First-principles data

Crystal & Symmetry & Case & Method & Remark & Result & experimental value \\
\hline
2H-tungsten diselenide & - & Re replacing W, net spin 0 μB at charge +1 and 1 μB at charge 0 & DD-r2SCAN & probably too deep & donor level (+1/0) above Ev 1.08 eV; donor level (+1/0) below Ec 0.37 eV & - \\
ZB gallium arsenide & - & Cr replacing Ga, in its lowest form at each charge & r²SCAN & - & donor level (+1/0) above Ev 0.19 eV; dε(+1/0)/dP, referenced to the VBM 1 meV/GPa; pressure dependence of the (+1/0) level depth below EC, d(EC − ET)/dP 110 meV/GPa & GaAs (F-43m): defect level above the valence band = 0.4 eV (for Cr, donor, substitutional, absorption photoionization) \\
arsenic selenide & #12 & Bi replacing Se, on the 4i site with 3 As neighbours at a mean 2.58 Å & r2SCAN+rVV10 with HSE06 band edges & spin-orbit coupling matters here, and is left out; this method missed its lab check & transition level (+1/−1) above Ev 0.40 eV; transition level (+1/−1) below Ec 0.66 eV & - \\
zinc-blende ZnS & F-43m & Co on Zn's site, net spin 3 μB at charge 0 and 2 μB at charge -1 & HISS & this method missed its lab check & acceptor level (0/−1) above Ev 3.34 eV; acceptor level (0/−1) below Ec 0.59 eV & - \\
alpha-quartz silica & #154 & complex formed by the Li interstitial and C replacing O, net spin 2 μB at charge +1 and 1 μB at charge 0, in a metastable form at charge +1 & HSE & the pair isn't bound at some charges & donor level (+1/0) above Ev 1.73 eV; donor level (+1/0) below Ec 6.09 eV & - \\
alpha-germanium & - & Se on a lattice site, in its lowest form at each charge & r²SCAN & one charge would lose its carrier to a band & double donor level (+2/+1) above Ev -0.01 eV; dε(+2/+1)/dP, referenced to the VBM 8 meV/GPa; pressure dependence of the (+2/+1) level depth below EC, d(EC − ET)/dP 38 meV/GPa & Ge (Fd-3m): defect level above the valence band = 0.22 eV (single crystal, for Se, double donor, singly ionised Se+ level, Fermi level spectroscopy) \\
cubic Sc2O3 & Ia-3 & N on O's site next to Zr on Sc's site, in its lowest form at each charge & DD-r2SCAN & not checked against measurements & donor level (+1/0) above Ev 2.27 eV; dε(+1/0)/dP, referenced to the VBM -4 meV/GPa; pressure dependence of the (+1/0) level depth below EC, d(EC − ET)/dP 12 meV/GPa & - \\
BN & F-43m & B on N's site, net spin 1 μB at charge -1 and 0 μB at charge -2 & HSE & - & double acceptor level (−1/−2) above Ev 3.84 eV; double acceptor level (−1/−2) below Ec 1.95 eV & - \\
one Ag interstitial in carbon-doped oxide (SiCOH) with a methyl-to-Si ratio of 1/3 & - & mean over cells' lowest sites & r²SCAN & not checked against measurements; the glass is a bond-switching model & donor level (+1/0) above Ev 3.82 eV; acceptor level (0/−1) above Ev 4.78 eV & - \\
zinc-blende indium phosphide & #216 & Ru replacing In, in its lowest form at each charge & r²SCAN & the spin is unsure; one charge would lose its carrier to a band & acceptor level (0/−1) above Ev 1.10 eV; dε(0/-1)/dP, referenced to the VBM 9 meV/GPa; pressure dependence of the (0/-1) level depth below EC, d(EC − ET)/dP 77 meV/GPa & - \\
GaAl3P4 & #215 & Pt interstitial, an ordered alloy & r2SCAN with HSE06 band edges & a lower state may be missing; spin-orbit coupling matters here, and is left out; less sure for a partly filled d or f shell; a charge may not be stable & double donor level (+2/+1) above Ev 0.12 eV; double donor level (+2/+1) below Ec 2.18 eV & - \\
HZO & #7 & complex formed by the H interstitial and W replacing Hf, net spin 2 μB at charge -1 and 1 μB at charge -2, in a metastable form at charge -1 & r²SCAN & this method missed its lab check & double acceptor level (−1/−2) above Ev 3.70 eV; double acceptor level (−1/−2) below Ec 0.76 eV & - \\